Q: What does rev-vdW-DF2 give for Zr(MeCp)2(CH3) adsorbed on Si-terminated ZrSi2(021) (axes c < a < b)?
A: The shortest bond from adsorbate Zr to surface Si is 2.93 Å, the shortest bond from adsorbate C to surface Si is 1.96 Å, the shortest bond from adsorbate C to surface Zr is 2.81 Å, the longest Zr-C bond length within the adsorbate is 2.79 Å, the Zr-H bond length within the adsorbate is 2.17 Å and the longest C-C bond length within the adsorbate is 1.50 Å.